wurtzite GaN (#186), complex of a nitrogen-site vacancy and arsenic substituting for nitrogen (V$_{N}$–As$_{N}$), charge 0, spin 1/2, about Cs symmetry, nucleus: Ga with 4 N at 1.94 to 1.96 Å, 5.56 Å from the atom with the most spin, mean of 2 alike by HSE06 hybrid DFT (remark: the isotropic part lacks core polarization) => ⁶⁹Ga isotropic hyperfine coupling 33.8 MHz, Ga-69 dipolar hyperfine constant A$_{dip}$ (A∥ = A$_{iso}$ + 2A_dip) 1.71 MHz
β-Ga$_2$O$_3$ (#12), gallium-site vacancy (V$_{Ga}$), charge +1, spin 1, on the Ga site with 4 O at a mean 1.84 Å, about C1 symmetry, nucleus: Ga with 4 O at 1.80 to 1.99 Å, 6.39 Å from the atom with the most spin by PBEsol on HSE06 geometries (remark: a lower, rearranged state exists; the state is in doubt; the isotropic part lacks core polarization) => ⁶⁹Ga isotropic hyperfine coupling -16.1 MHz, Ga-69 dipolar hyperfine constant A$_{dip}$ (A∥ = A$_{iso}$ + 2A_dip) 0.72 MHz
InGaZnO$_4$ (#10), iron substituting for gallium (Fe$_{Ga}$), Ga and Zn ordered in rows, charge +1, spin 2, about Cs symmetry, nucleus: Ga with 5 O at 1.87 to 2.15 Å, 3.32 Å from the atom with the most spin, mean of 2 alike by HSE06 hybrid DFT (remark: the isotropic part lacks core polarization) => ⁶⁹Ga isotropic hyperfine coupling 7.63 MHz, Ga-69 dipolar hyperfine constant A$_{dip}$ (A∥ = A$_{iso}$ + 2A_dip) 0.88 MHz